DFT results

At the ωB97X-D3(BJ) level, the reactant complex of the gas-phase ligand exchange Mo(CH2CHCH2)Cp(CO)2 + Al(CH3)3 → Mo(CH3)Cp(CO)2 + Al(CH2CHCH2)(CH3)2 (S = 0) shows an aluminum–carbon distance for the bond that the reaction forms of 2.62 Å and a bond order (Mayer) of the Al–C bond formed on going from reactants to products of 0.27.